## Na + Rb system (two neutral atoms in free space), lowest electronic state found, relative to the separate atoms
scalar-relativistic MP2 results
remark: not checked against measurements
energy relative to the separated atoms at R = 1.1 Å: 56.72 eV
energy relative to the separated atoms at R = 1.2 Å: 40.41 eV
energy relative to the separated atoms at R = 1.3 Å: 28.71 eV
energy relative to the separated atoms at R = 1.4 Å: 20.28 eV
energy relative to the separated atoms at R = 1.5 Å: 14.28 eV
energy relative to the separated atoms at R = 1.6 Å: 10.06 eV

## a-Ta₂O₅ with 4.7 OH/nm², reaction O-H* + AlMe2(OiPr) → O-AlMe(OiPr)* + CH4 (first ligand exchange), 1.27 nm² cell
rev-vdW-DF2//r2SCAN+rVV10 results
remark: not checked against measurements; one patch of a glass that a learned potential made
adsorption energy of the reactant before it reacts (negative values mean binding): -2.26 eV
reaction energy with both reactants and products at infinite separation: -3.22 eV
ΔE_rxn from the separated reactants to the adsorbed products, prior to desorption: -3.42 eV
ΔE_des of the gaseous product: 0.21 eV

## bare TiSi₂ (C54) (001), reaction MoOF4 → MoOF3* + F*, 1.57 nm² cell, gas at 10 Pa
transition-state theory on r2SCAN+rVV10 results
remark: this method missed its lab check on sticking probabilities; a lower, reacted state exists; an upper limit; no saddle was found; the slab has a lower form
log10 of the reactive sticking probability at 250 °C: 0.0

## Σ75 (7-51)[11-2] symmetric tilt grain boundary in fluorite NiSi2
LAK + Landauer transport results
remark: the same calculation in r2SCAN missed its lab check on pure metals' clean boundaries; a lower structure may exist; may depend on the cell's size
resistance-area product: 3.69 fΩ m²
average electron reflection coefficient: 65.9 %
G/A (Landauer): 0.1787 ×10¹⁵ S/m²

## cubic diamond (carbon), substitutional vanadium atom, charge +1, V relaxed off the site, no free-carrier scattering
PBEsol (partly with r2SCAN force constants) + T-matrix and Boltzmann transport results
remark: the same calculation in r2SCAN missed its lab check on dopants that give free carriers; from a small supercell, whose images affect the defect strongly
lattice thermal conductivity (LTC) with 1 × 10^17 defects/cm^3 at room temperature: 2290 W/(m K)
300 K lattice thermal conductivity at a defect density of 1E18 cm-3: 2130 W/(m K)
κ_lat(300 K) at a defect concentration of 1×10¹⁹ cm⁻³: 1450 W/(m K)
κ_latt(300 K) at a defect concentration of 1×10²⁰ cm⁻³: 571 W/(m K)

## wurtzite GaN with Mg on 8.33% of the cation sites and Zr on 8.33% of the cation sites, stress-free, one quasi-random Ga40Mg4Zr4N48 cell
HSE06 results
remark: not checked against measurements
static dielectric constant perpendicular to c at fixed strain: 9.85
ε∥(0) for E ∥ c at fixed strain: 12.12

## Cu₂O(100) with a bridging OH density of 5.6 nm⁻², as a model of the native oxide on Cu, reaction Ti(NMe2)4 → Ti(NMe2)3* + NMe2* (with further changes of bonds; Ti(NMe2)4 = tetrakis(dimethylamido)titanium), 1.43 nm² cell
r2SCAN+rVV10 results
remark: other bonds change too
d(Ti–O) of the new bond in the product: 1.77 Å
d(N–Cu) of the new bond in the product: 1.90 Å

## unpassivated monoclinic ZrO₂(-111) surface, reaction Hf(NEtMe)4 → Hf(NEtMe)3* + NEtMe* (dissociative adsorption), 1.33 nm² cell
RPBE//r2SCAN+rVV10 results
remark: r2SCAN+rVV10 missed its lab check on barriers; a lower path may exist; crowded by its periodic images
transition state energy with respect to the isolated reactants: 1.34 eV
barrier for the reverse reaction: 0.21 eV

## wurtzite GaN with 41.7% Sc on the cation sublattice, the Sc atoms occupying only every other basal plane, stress-free, Ga28Sc20N48 cell, lowest unconstrained path found for polarization reversal in 48 formula units
r2SCAN+rVV10 results
transition-state volume per cation: 25.56 Å³
transition-state c/a ratio: 1.594
computed bandgap (at the transition state): 2.37 eV

## gas-phase reaction CuCp(NMe3) → CuCp + NMe3
ωB97M-V//PBE0-D3(BJ) results
remark: this method missed its lab check; unsure, as CCSD(T) disagrees
bond dissociation enthalpy at 298 K: 145.5 kJ/mol
ΔG (298 K, 1 bar): 105 kJ/mol
ΔG (500 K, 1 bar): 75 kJ/mol
ΔG (700 K, 1 bar): 45 kJ/mol

## alpha-Al2O3 (space group R-3c), Ge on Al's site next to a vacancy of Al, charge +1, spin 3/2, about C3 symmetry, nucleus: Ge with 6 O at 1.86 to 1.94 Å, part of the defect, 3.82 Å from the atom with the most spin
r2SCAN on HSE06 geometries results
remark: a state with opposed spins is lower; the ground state is unsure
⁷³Ge quadrupolar coupling constant: -5.62 MHz
Voronoi spin population of the atom: -0.001 electrons

## Mo + Tc system (two neutral atoms in free space), lowest electronic state found, the interaction energy over the bare nuclei's repulsion
scalar-relativistic r2SCAN results
remark: not checked against measurements; r2SCAN's free Tc atom has a configuration that isn't the lowest in CCSD(T)
V(r)/[Z₁Z₂e²/(4πε₀r)] at a separation of 1 Å: 0.00682
V(r)/[Z₁Z₂e²/(4πε₀r)] at a separation of 1.1 Å: 0.00440
V(r)/[Z₁Z₂e²/(4πε₀r)] at a separation of 1.2 Å: 0.00278
V(r)/[Z₁Z₂e²/(4πε₀r)] at a separation of 1.3 Å: 0.00169
V(r)/[Z₁Z₂e²/(4πε₀r)] at a separation of 1.4 Å: 0.000949
V(r)/[Z₁Z₂e²/(4πε₀r)] at a separation of 1.5 Å: 0.000458

## ligand-exchange pathway from NbBr₅ + AlI₃ to NbBr₄I + AlBrI₂ in the gas phase
collision-limit rate theory on PW6B95-D3(BJ)//ωB97X-D3(BJ) results
remark: not checked against measurements; no saddle was found, and the real rate may be far lower
log10 k∞ at 100 °C (upper limit, k∞ in cm³ molecule⁻¹ s⁻¹): -9.8
log10 k∞ at 200 °C (upper limit, k∞ in cm³ molecule⁻¹ s⁻¹): -9.8
log10 k∞ at 300 °C (upper limit, k∞ in cm³ molecule⁻¹ s⁻¹): -9.8
log10 k∞ at 400 °C (upper limit, k∞ in cm³ molecule⁻¹ s⁻¹): -9.7

## a-HfO₂/a-InGa₃Zn₂O₈ stack, O atom (bonded to 2 Ga at 1.90 to 2.06 Å, 1 Hf at 2.17 Å and 1 In at 2.29 Å; 0.9 Å into the amorphous InGa3Zn2O8 from the interface) in a stack
PBEsol ΔSCF on HSE06 geometries results
remark: atoms' shifts narrowly missed their lab check; one small model of the interface
oxygen 1s binding energy minus its average over the interior of the amorphous InGa₃Zn₂O₈ layer: 0.34 eV
initial-state component of the oxygen 1s chemical shift from the mean peak position inside the amorphous InGa₃Zn₂O₈: 0.37 eV
final-state contribution to the O 1s core-level shift relative to the mean line inside the amorphous InGa₃Zn₂O₈: -0.03 eV

## hydroxylated wurtzite ZnO(0001), with 5.6 bridging OH per nm², band of the skeletal bend at Mo bonded to Cl and four O (mixed with the Zn-O stretch of OH bonded to Mo and Zn; the lower in wavenumber of 2 such; one mode per cell) at the reacting site after the step O-H* + MoO2Cl2 → O-MoO2Cl* + HCl, 1.1 nm² cell
PBEsol results
remark: not checked against measurements; the slab has an unscreened polarization field; the product may have lower forms
infrared band strength per cell for out-of-plane polarisation: 4.1 km/mol

## entrance-channel complex of the gas-phase Al(CH₃)₂Cl + SiH₂Cl₂ → AlH(CH₃)Cl + SiHCl₂CH₃ exchange reaction, singlet
ωB97X-D3(BJ) results
Si–C distance (bond formed in the reaction): 4.14 Å
MBO(Si–C) for the bond formed during the reaction: 0.00

## MoO₂Cl₂ on H-precovered Mo(321) (10.8 H/nm²), 1.11 nm² cell
rev-vdW-DF2 results
remark: a pose with a barely broken bond is lower; an adsorbed state may be short-lived; it may split as it lands
shortest molybdenum-molybdenum bond from adsorbate to surface: 2.60 Å
d_min(Cl–Mo), adsorbate Cl to surface Mo: 2.47 Å
d_min(O–Mo), adsorbate O to surface Mo: 2.01 Å
maximum Mo-Cl bond length within the adsorbate: 2.43 Å
maximum Mo-O bond length within the adsorbate: 2.12 Å

## the gas-phase reaction SiF4(CO) → SiF4 + CO
CCSD(T)//PBE0-D3(BJ) results
remark: not checked against measurements; a ligand is only loosely held
bond dissociation enthalpy at 298 K: 2.4 kJ/mol

## gaseous SiCl3(StBu)
PBE0-D3(BJ) results
Si-Cl bond length (central atom to ligand): 2.041 Å
Si-S bond length (central atom to ligand): 2.092 Å
IAO charge on the central Si: 1.02 e
q_Bader(Si), central atom: 2.87 e

## the reaction Rh(C2H4)2(Cp)* + O* → Rh(cyclo[CCHCHCHCH])(C2H4)2* + OH* on Rh(111)
harmonic transition-state theory on RPBE//rev-vdW-DF2 results
lg(kf/s⁻¹) at 200 °C, site-normalised, unit coverages: 1.3
lg(kf/s⁻¹) at 300 °C, site-normalised, unit coverages: 3.4
lg(kf/s⁻¹) at 400 °C, site-normalised, unit coverages: 4.9
log10 of the reverse rate constant in s⁻¹ at 300 °C, per site at unit coverages: -2.2

## a-SiO₂ (4.1 OH/nm²), AlCl3 adsorbed on a full inhibitor layer of (dimethylamino)trimethylsilane (bound by SiMe3(NMe2) + H* → SiC3H9* + C2H7N; 2.8 per nm²), 1.45 nm² cell
optB88-vdW//r2SCAN+rVV10 results
remark: not checked against measurements; one patch of a glass that a learned potential made; the slab has a lower form
adsorption energy for molecular (undissociated) adsorption, negative if favourable: -0.89 eV

## c-indium(III) oxide, Y(In), charge +1, spin 1/2, on the In site with 6 O at a mean 2.19 Å, about C2 symmetry
HSE06 results
total net spin on indium atoms: -0.04 electrons
total net spin on oxygen atoms: 1.04 electrons
total net spin on yttrium atoms: 0.00 electrons

## elementary step CH₃CNCH₃* + * → CH₃NCCH₂* + H* on Ru(10-11)
optB88-vdW//rev-vdW-DF2 results
remark: the same calculation in rev-vdW-DF2 missed its lab check
activation energy from the adsorbed reactant: 0.51 eV

## gas-phase dissociation Fe(chd)(CO)2 → Fe(chd)(CO) + CO, chd: 1,3-cyclohexadiene
PBE0-D3(BJ)//ωB97X-D3(BJ) results
remark: not checked against measurements; a ground state's spin is unsure
ΔE_diss(0 K): 1.13 eV

## orthorhombic (oIII, Pca2_1) ZrO₂ with 1.56% of its oxygen sites left vacant without charge compensation, stress-free, Zr32O63 cell
r2SCAN+rVV10 results
remark: not checked against measurements
one third of the trace of the static dielectric tensor at fixed strain: 25.0
orientationally averaged ε∞: 5.28
static relative permittivity εr along the long axis a at constant strain: 21.6
static dielectric constant along b at fixed strain: 26.8
clamped static relative permittivity along the polar axis c: 26.8

## amorphous Si₃N₄ slab terminated by NH₂ (4.3 nm⁻²) and NH (4.3 nm⁻²), O atom (in C6MoO6; bonded to C, and to Si of the surface) of reacted Mo(CO)6 (turned into C6H2MoNO6 (with NH2 from the slab, on Si)), coverage 0.86 per nm²
r2SCAN ΔSCF on r2SCAN+rVV10 geometries results
remark: its lab check passed, but had no case like this; one small patch, and a learned potential made the glass; the surface is metastable, as it has a lower form; other products may be lower
O 1s core-electron binding energy (CEBE) from the adsorbate-free substrate's vacuum level on a scale anchored to one measured line: 536.56 eV

## a-HfO₂/1L-WS₂ heterostructure, Hf atom (bonded to 5 O at 1.99 to 2.13 Å; 2.1 Å into the amorphous HfO2 from the interface) in a stack
r2SCAN ΔSCF on HSE06+D3(BJ) geometries results
remark: atoms' shifts narrowly missed their lab check; one small model of the interface; the frozen core made Hf's shifts 21% too large in test molecules
hafnium 4f binding energy minus its average over the interior of the amorphous HfO₂ layer: -0.38 eV

## the gas-phase protolysis MoO2Cl2 + H2O2 → MoO2(OOH)Cl + HCl
ωB97X-D3(BJ) results
ΔSr(T = 298 K, P = 1 bar): -15.5 J/(mol K)
zero-point energy difference (products minus reactants): -9.0 kJ/mol

## a 4-atom Ni cluster on TiN(111), with a full layer of NH in the places of the next N, lowest form found, unreacted with the surface
RPBE results
remark: the same calculation in r2SCAN+rVV10 missed its lab check; an idealized termination
−E_form per atom of the adsorbed cluster, relative to isolated adatoms (positive = stable): 0.27 eV
energy cost of splitting off one atom as an isolated adatom: -0.18 eV
formation energy per atom relative to the bulk metal: 1.54 eV
mean adsorption energy per atom relative to free atoms (positive = exothermic): 2.59 eV

## w-Al₀.₅₀₀Sc₀.₅₀₀N with a 180° domain wall on (11-20), the armchair inversion boundary, one random arrangement of 240 sites
r2SCAN+rVV10 results
remark: not checked against measurements
domain-wall energy: 125 mJ/m²

## substrate-free (-201) film of beta-Ga₂O₃ (C2/m) made up of 6 cationic layers, indexed on a 12.2 × 3.0 × 5.8 Å cell, 2×1 cell, with 2 HF taken up on each face per 45 Å² cell
r2SCAN+rVV10 results
remark: not checked against measurements
effective CN in cation plane 1, numbered from the surface inward and averaged over both faces: 5.2
effective CN in cation plane 2, numbered from the surface inward and averaged over both faces: 4.8
effective CN in cation plane 3, numbered from the surface inward and averaged over both faces: 4.9

## second transition state in the aqueous oxidation of the Si-H bond of Si(SiH3)3-H (a cluster model of silicon) by H2O2 with F⁻, 3 further explicit waters, etchant at 1 mol/L, its parts already together, multistep oxidation; at this point: H-O forms, Si-H breaks, O-O breaks and H transfer
B3LYP-D4/C-PCM results
length of the Si–H bond to the leaving group: 1.667 Å
magnitude of the imaginary wavenumber: 730 cm^-1